Formula; System; Functional; Si-O Wiberg bond order (bond to the leaving group); net atomic charge of the silicon centre from intrinsic atomic orbitals [e]; IAO partial charge of the leaving oxygen atom [e]; Energy of the highest occupied molecular orbital [eV]; LUMO energy level (E_LUMO, potentially a diffuse state) [eV]
aqueous Si(OH)2F-OSi(OH)3; before any attack on the bond shown by the dash; ωB97M-V/SMD//B3LYP-D4; 0.73; 2.04; -1.03; -11.588; 0.460